Calculated properties

Fe3TeO8 (P2) by r2SCAN+U → incompressibility 192 GPa
IrV3Ta2 (P6_3/mmc) by DFT-r2SCAN → plasma frequency 3.15 eV, rms band velocity at the Fermi level 2.65 ×10⁵ m/s, resistivity–mean free path product (ρλ) 14.4 ×10⁻¹⁶ Ω m², smallest intraband plasma frequency 2.51 eV, largest principal value of ω_p 4.15 eV, ρ_0λ along the best axis 8.66 ×10⁻¹⁶ Ω m²
UMg2Tl3Se6 (C2/m) by r2SCAN+rVV10 → CBM effective mass 4.80 m_e
TcSrCl6 (R-3) by r2SCAN+rVV10 → ΔE_f -1.72 eV/atom
Zn3Pd (Pmmn) by DFT-r2SCAN → elastic constant C11 224 GPa, elastic constant C12 88.2 GPa, elastic constant C13 90.3 GPa, elastic constant C22 223 GPa, elastic constant C23 85.7 GPa, elastic constant C33 198 GPa
AgTlSeO4 (I-4) by DFT-r2SCAN → V_zz at the O nucleus 17.0 ×10²¹ V/m², quadrupole asymmetry parameter for oxygen 0.19, magnitude of C_Q(O) 10.6 MHz, highest pure quadrupole resonance frequency of oxygen 3.14 MHz
AlPt7Si2 (I4/mmm) by DFT-r2SCAN → V_zz at the Al nucleus -0.10 ×10²¹ V/m², quadrupole asymmetry parameter for aluminum 0.00, magnitude of C_Q(Al) 0.366 MHz, highest pure quadrupole resonance frequency of aluminum 0.110 MHz, V_zz at the Si nucleus 0.37 ×10²¹ V/m², quadrupole asymmetry parameter for silicon 0.00
Rh3CrMg2 (Cmmm) by DFT-r2SCAN → ρλ figure of merit along the worst transport axis 19.1 ×10⁻¹⁶ Ω m²
Fe2Sc2Pa (Immm) by DFT-r2SCAN → interband ε_2 averaged over 800–2500 nm 37
Ag3PdCa4 (P4/mmm) by DFT-r2SCAN → interband contribution to ε_2 at 0.5 eV 24, interband contribution to ε_2 at 0.75 eV 10, interband contribution to ε_2 at 1 eV 21, interband contribution to ε_2 at 1.25 eV 19, interband contribution to ε_2 at 1.5 eV 11, interband contribution to ε_2 at 2 eV 6.8
DyH2I (R-3m) by DFT-HSE06 (remark: 4f levels left out) → calculated band gap 2.27 eV
Ti2GeSi (Amm2) by DFT-r2SCAN → volume per atom 15.3 Å^3/atom
Bi3LaBa4O12 (Im-3m) by DFT-r2SCAN → interband contribution to ε_2 at 3 eV 2.7, interband contribution to ε_2 at 5 eV 2.1
In5Rh2Ba (Immm) by DFT-r2SCAN → unscreened Drude plasma energy 4.34 eV, minimum Drude plasma frequency over polarization directions 3.70 eV, first (lowest) plasmon energy 11.48 eV, localised surface plasmon Q factor (−ε_1/ε_2) for 633 nm light 0.44, solar-weighted absorptance of an optically thick sample 39 %, luminous transmittance T_lum for a 10 nm thin film 33 %
Ag2Al3 (Immm) by DFT-r2SCAN → elastic constant C11 114 GPa, elastic constant C12 80.4 GPa, elastic constant C13 91.5 GPa, elastic constant C22 153 GPa, elastic constant C23 72.7 GPa, elastic constant C33 154 GPa
BiMg2N (R-3m) by DFT-r2SCAN → volume per atom 17.6 Å^3/atom